YScN2 (space group No. 166), neutral vacancy on the Y sublattice (V_Y), 28-atom cell, from the pure elements by WC (remark: doubtful: it includes the strain energy of another functional's geometry) -> energy of formation 8.7 eV
KLaGeSe4 (space group P21), neutral La vacancy, 28-atom cell, from the pure elements by rev-vdW-DF2 (remark: doubtful: it includes the strain energy of another functional's geometry) -> energy of formation 7.5 eV
TiMo3S7Se (space group No. 6), neutral vacancy on the S sublattice (V_S) (site 4 of 7), 24-atom cell, from the pure elements by HSE06+D3(BJ) (remark: doubtful: it includes the strain energy of another functional's geometry) -> energy of formation 2.2 eV
MgAl2Se4 (space group P-42m), neutral Se-on-Mg antisite, 28-atom cell, from the pure elements by HSE06 (remark: doubtful: it includes the strain energy of another functional's geometry) -> energy of formation 4.3 eV
Al4NPAs2 (space group Pmm2), neutral Al interstitial, 32-atom cell, from the pure elements by r2SCAN -> energy of formation 1.9 eV
WTiSn2S8 (space group No. 12), neutral vacancy on the Sn sublattice (V_Sn), 24-atom cell, from the pure elements by r²SCAN+SOC (remark: doubtful: it includes the strain energy of another functional's geometry) -> energy of formation 3.3 eV
KAcSeTe (space group R3m), neutral Se-on-Te antisite, 28-atom cell, from the pure elements by r2SCAN -> energy of formation -0.6 eV
Y6Sb2AsTe3 (space group No. 2), neutral vacancy on the Te sublattice (V_Te) (site 2 of 2), 36-atom cell, from the pure elements by r²SCAN+SOC (remark: doubtful: it includes the strain energy of another functional's geometry) -> energy of formation 4.1 eV
Nb4GaC2 (space group No. 166), neutral antisite Ga on the C sublattice (Ga_C), 28-atom cell, from the pure elements by r2SCAN -> energy of formation 5.0 eV
Sb4S3Se3 (space group P21/m), neutral Sb vacancy (next to 5 S and 1 Se), 40-atom cell, from the pure elements by SevenNet-l3i5+D3(BJ) (machine-learned potential) -> energy of formation 1.8 eV
Zr3Pd3NiAs4 (space group Pm), neutral Ni-on-Zr antisite (next to 5 As, 1 Ni and 4 Pd), 33-atom cell, from the pure elements by PBEsol -> energy of formation 3.1 eV
Ba5Ca (space group Amm2), neutral Ca-on-Ba antisite (site 1 of 5), 36-atom cell, Ca-rich by optB88-vdW (remark: doubtful: it includes the strain energy of another functional's geometry) -> energy of formation 0.2 eV
Ti3PtSi4 (space group Pm), neutral Si vacancy (site 3 of 4), 32-atom cell, from the pure elements by HSE06 (remark: doubtful: it includes the strain energy of another functional's geometry) -> energy of formation 0.8 eV
Li4CuCl5 (space group R3m), neutral Li vacancy (site 1 of 4), 40-atom cell, from the pure elements by HSE06 (remark: doubtful: it includes the strain energy of another functional's geometry) -> energy of formation 4.6 eV
CaAu6Si2 (space group P4/mmm), neutral Si vacancy, 36-atom cell, from the pure elements by HSE06 (remark: doubtful: it includes the strain energy of another functional's geometry) -> energy of formation 1.3 eV
W2Mo3AlN6 (space group No. 156), neutral vacancy on the W sublattice (V_W) (site 2 of 2), 48-atom cell, from the pure elements by LDA (remark: doubtful: it includes the strain energy of another functional's geometry) -> energy of formation 2.3 eV
HgZn2SeTe2 (space group No. 156), neutral Cu interstitial defect (Cu_i), 36-atom cell, from the pure elements by PBEsol (remark: doubtful) -> energy of formation 1.4 eV
NaCaIrH6 (space group No. 216), neutral antisite Ir on the Na sublattice (Ir_Na), 72-atom cell, from the pure elements by N12 (remark: doubtful: it includes the strain energy of another functional's geometry) -> energy of formation 4.5 eV
ZrTiIr2Co2Zn2 (space group No. 115), neutral vacancy on the Zn sublattice (V_Zn) (site 2 of 2), 32-atom cell, from the pure elements by SevenNet-0 (machine-learned potential) -> energy of formation 2.0 eV
Fe3Co5 (space group No. 166), neutral vacancy on the Co sublattice (V_Co) (next to 8 Co), 32-atom cell, Fe-rich by PET-OMat-S (machine-learned potential) -> energy of formation 1.3 eV
ScNiAlO4 (space group No. 74), neutral vacancy on the Sc sublattice (V_Sc), 28-atom cell, from the pure elements by r2SCAN (remark: not the ground state; doubtful) -> energy of formation 12.6 eV
CaMg2Cu4 (space group No. 139), neutral vacancy on the Cu sublattice (V_Cu), 28-atom cell, from the pure elements by r2SCAN -> energy of formation 0.6 eV
MgAg2SiS4 (space group I-42m), neutral Mg-on-Si antisite, 32-atom cell, from the pure elements by LDA (remark: doubtful: it includes the strain energy of another functional's geometry) -> energy of formation 0.8 eV
Ba2PdAu6Si (space group No. 166), neutral vacancy on the Ba sublattice (V_Ba), 30-atom cell, from the pure elements by r²SCAN+D3(BJ)-ATM -> energy of formation 3.6 eV
InAl5N3P3 (space group No. 156), neutral vacancy on the P sublattice (V_P) (next to 1 Al and 3 In), 48-atom cell, from the pure elements by r²SCAN+D3(BJ)+SOC -> energy of formation -0.6 eV
Au4Ag3Al (space group No. 123), neutral antisite Ag on the Au sublattice (Ag_Au) (13-fold site), 32-atom cell, from the pure elements by AM05 (remark: doubtful: it includes the strain energy of another functional's geometry) -> energy of formation 0.3 eV
CdHgZn2S4 (space group No. 6), neutral antisite Zn on the Cd sublattice (Zn_Cd), 32-atom cell, from the pure elements by HSE06 -> energy of formation -0.4 eV
Mn6ZnGeN2 (space group No. 123), neutral antisite Zn on the Ge sublattice (Zn_Ge), 40-atom cell, from the pure elements by r²SCAN+rVV10 (remark: doubtful: it includes the strain energy of another functional's geometry) -> energy of formation -0.5 eV
LiYB4H16 (space group No. 111), neutral native H interstitial (H_i), 44-atom cell, from the pure elements by r²SCAN+rVV10 (remark: doubtful: it includes the strain energy of another functional's geometry) -> energy of formation 2.3 eV
Rh6In3B2Sn2 (space group No. 189), neutral antisite In on the Rh sublattice (In_Rh), 26-atom cell, from the pure elements by HSE06 (remark: doubtful: it includes the strain energy of another functional's geometry) -> energy of formation 1.6 eV
TaW3S7Te (space group No. 156), neutral native S interstitial (S_i), 36-atom cell, from the pure elements by optB88-vdW (remark: doubtful: it includes the strain energy of another functional's geometry) -> energy of formation -0.1 eV
Ti6PtAu (space group Pm-3), neutral Ti vacancy, 32-atom cell, from the pure elements by PBEsol -> energy of formation 2.6 eV